First-principles data

Ge4SeS3 [P-1], interstitial Cl, an ordered alloy by DD-RSH-CAM (remark: this charge state isn't settled) → shortest Cl–Ge bond length, q = +1 2.12 Å, shortest Cl–Ge bond length, q = -1 2.22 Å